Computed values

Compound  Symmetry  Theory  Mean Sc–neighbor distance (6 nearest neighbors) [angstrom]
monoclinic ScCl2Br  C2/m  r²SCAN+D3(BJ)  2.543